Fe6Co2N(101) surface in I4/mmm, tetragonal, 12.3 Å thick layer; HSE06 hybrid DFT; near-Fermi-level density of states (DOS, window half-width ≈ 0.2 eV) 0.183 states/eV per atom; spin polarization P close to the Fermi level 11.24 %; largest atomic spin magnetic moment 3.213 Bohr magnetons
Ti3Ir2NiInAl2 in Amm2, (010) surface, 18.7 Å film; r²SCAN+rVV10; work function φ 4.41 eV
Hf3Si in I4/mmm, tetragonal, neutral Hf vacancy (site 1 of 2), Hf-rich limit, 36-atom supercell; r2SCAN meta-GGA; ΔEf 1.75 eV
Sn5Se5S in C2/m, monoclinic; HSE06 hybrid DFT; calculated band gap 0.00 eV